First-principles data

Calculations on Zr2TiIn (P4/mmm) with r2SCAN yield a net magnetic moment of 0.00 μB per atom.
With r2SCAN, we obtain for Mn5Rh6Sn (Immm) a field gradient Vzz (Sn) of -0.98 ×10²¹ V/m² and a field gradient's asymmetry (Sn) of 0.36.
With r2SCAN, we obtain for Zn3ScGaO6 (R3m) a shear modulus of 57.8 GPa, a Young's modulus of 156 GPa, a Poisson ratio of 0.35, a density of 5.35 g/cm³, a hydrostatic bulk modulus of 171 GPa and a universal anisotropy index of 0.20.
With r2SCAN, we obtain for Y3NiAl3Ge2 (P-62m) an absorption of a small sphere in water (400 to 700 nm) of 11 μm²/μm³ and an absorption of a small sphere in water (700 to 1350 nm) of 4.1 μm²/μm³.
With r²SCAN+U, we obtain for Sr4CoO6 (R-3c) an other spins edge below the valence band top of 0.22 eV and an other spins edge above the conduction band bottom of 0.31 eV.
With r2SCAN, we obtain for LaMgZn2Ga2 (P-3m1) a reflectance (450 nm) of 60 %, a reflectance (550 nm) of 57 %, a reflectance (633 nm) of 57 % and a reflectance (650 nm) of 56 %.
Calculations on CeSc3Ru3 (R3m) with r2SCAN yield a unscreened plasma energy of free electrons of 3.02 eV, a least unscreened plasma energy over polarisations of 2.79 eV, a lowest plasmon of 12.86 eV, a sunlight absorbed by an opaque piece of 45 %, a daylight through a 10 nm film of 17 % and a width of hyperbolic range of 0.00 eV.
With r2SCAN, we obtain for Li3NiCr3S8 (R-3m) a mean electron effective mass of 0.63 electron masses.
With r2SCAN, we obtain for Cu2GaAsSe4 (I-42m) a gap slope with pressure of -29.2 meV/GPa, a calculated gap slope with log volume of 1.91 eV, a calculated least direct gap slope with log volume of 0.25 eV and a hydrostatic bulk modulus of 65.4 GPa.
With r2SCAN, we obtain for LaRhSi2 (P2_1/m) an electrons per atom (filled shells, La 5d) of 2.3, a band centre from the Fermi level (filled shells, La 5d) of -2.79 eV, an electrons per atom (filled shells, La 4f) of 0.2, a band centre from the Fermi level (filled shells, La 4f) of -1.98 eV, an electrons per atom (filled shells, Rh 4d) of 8.4 and a band centre from the Fermi level (filled shells, Rh 4d) of -3.52 eV.
With r²SCAN+rVV10, we obtain for BaSrGa (I4mm) a shear modulus of 12.0 GPa, a Young's modulus of 29.6 GPa, a Poisson ratio of 0.23, a density of 4.12 g/cm³, a hydrostatic bulk modulus of 17.9 GPa and a universal anisotropy index of 0.53.
Calculations on Zr3InN (Cmcm) with r2SCAN yield an absorption of a small sphere in water (400 to 700 nm) of 15 μm²/μm³ and an absorption of a small sphere in water (700 to 1350 nm) of 5.5 μm²/μm³.
Calculations on Sc3Ru2Sn (P4/mmm) with r2SCAN yield a states at the Fermi level per eV per atom of its element (Sc 3d) of 0.27, a states at the Fermi level per eV per atom of its element (Ru 4d) of 0.30, a states at the Fermi level per eV per atom of its element (Sn 5s) of 0.020 and a states at the Fermi level per eV per atom of its element (Sn 5p) of 0.21.
Calculations on SrPtSb (P-6m2) with r²SCAN+rVV10 yield an absorption of a small sphere in water (400 to 700 nm) of 27 μm²/μm³ and an absorption of a small sphere in water (700 to 1350 nm) of 5.9 μm²/μm³.
With r2SCAN, we obtain for Ba2Pd4ZnAs3 (P-4m2) a formation energy of -0.80 eV per atom.
With r2SCAN, we obtain for Ba3In2Sn2 (C2/m) a resistivity times mean free path along worst axis of 82.1 ×10⁻¹⁶ Ω m².
With r2SCAN, we obtain for K2BaZn2O4 (C2/m) a quadrupole coupling size (Ba) of 124 MHz, a highest NQR line (Ba) of 67.5 MHz, a field gradient Vzz (Zn) of -12.7 ×10²¹ V/m², a field gradient's asymmetry (Zn) of 0.23, a quadrupole coupling size (Zn) of 37.4 MHz and a highest NQR line (Zn) of 11.1 MHz.
Calculations on Sr3Au4In (Immm) with r2SCAN yield a volume of 29.5 Å³ per atom.
With r2SCAN, we obtain for Ir4PdIn5 (P4/mmm) an electrons per atom (filled shells, In 5p) of 2.1 and a band centre from the Fermi level (filled shells, In 5p) of -4.56 eV.
Calculations on Na2ThTe3 (C2/m) with r²SCAN+rVV10 yield a hole mass (at 7° from the normal to the ab plane) of 0.86 m_e, a hole mass (at 7° from a) of 1.8 m_e and a hole mass (along b) of 2.4 m_e.
Calculations on LiTl2SrI5 (Cmc21) with r²SCAN+rVV10 yield an electrons per atom (filled shells, Tl 6s) of 2.0, a band centre from the valence band top (filled shells, Tl 6s) of -3.97 eV, an electrons per atom (filled shells, Tl 6p) of 0.9, an electrons per atom (filled shells, I 5p) of 5.5 and a band centre from the valence band top (filled shells, I 5p) of -1.48 eV.
With r²SCAN+rVV10, we obtain for PbSnCl6 (R-3) a hole mass (in the ab plane) of 2.4 m_e and a hole mass (along c) of 4.2 m_e.
With r2SCAN, we obtain for VCo3Zn2 (Cmmm) a mean Bader charge (V) of 1.04 e, a mean Bader charge (Co) of -0.40 e and a mean Bader charge (Zn) of 0.08 e.
With r2SCAN, we obtain for La2RhPd3Si4 (P-4m2) a reflectance (450 nm) of 47 %, a reflectance (550 nm) of 45 %, a reflectance (633 nm) of 53 % and a reflectance (650 nm) of 52 %.
Calculations on Hf6VZn5 (Cmmm) with r2SCAN yield a formation energy of -0.20 eV per atom.
Calculations on Cs2AcBiS4 (P2/m) with r²SCAN+rVV10 yield an electrons per atom (filled shells, Ac 5f) of 0.5, a band centre from the valence band top (filled shells, Ac 5f) of -2.63 eV, an electrons per atom (filled shells, S 3p) of 4.9 and a band centre from the valence band top (filled shells, S 3p) of -1.30 eV.
Calculations on Sc4Ru2PdIn (R-3m) with r2SCAN yield a mean interband ε2 from 800 to 2500 nm of 44.
With r2SCAN, we obtain for LaRu2IrB2 (Cmmm) a bulk modulus of 232 GPa.
With r2SCAN, we obtain for YCoIrB2 (I-4m2) a plasma frequency of 4.64 eV, a rms Fermi velocity of 6.09 ×10⁵ m/s, a resistivity times mean free path of 14.5 ×10⁻¹⁶ Ω m², a lowest plasma frequency of 4.11 eV, a highest plasma frequency of 5.55 eV and a resistivity times mean free path along best axis of 10.6 ×10⁻¹⁶ Ω m².
With r2SCAN, we obtain for AgCu2TeSe (P2_1/m) a nearest neighbours (Cu–Se) of 2.44 Å, a nearest neighbours (Cu–Te) of 2.62 Å and a nearest neighbours (Ag–Cu) of 2.76 Å.
Calculations on Sc2(TeO3)3 (P21/c) with r²SCAN+SOC yield a valence spin splitting of 0.00 meV, a valence spin splitting coefficient α of 0.00 eV Å, a conduction spin splitting of 0.00 meV and a conduction spin splitting coefficient α of 0.00 eV Å.
Calculations on AuSe6Br2 (P-1) with HSE06 yield a sizes of the largest moments within atomic spheres (Au) of 0.32 μB and a sizes of the largest moments within atomic spheres (Br) of 0.13 μB.